Simulation summary

An osmium dopant on a zirconium site in monoclinic zirconia [P21/c, No. 14] (charge +3, spin 1/2, about C1 symmetry, nucleus: O with 1 Os at 1.84 Å and 2 Zr at 2.33 to 2.34 Å, 1.84 Å from the atom with the most spin) was studied in HSE06, where its p-orbital spin population in the atom's PAW sphere equals 0.079 electrons.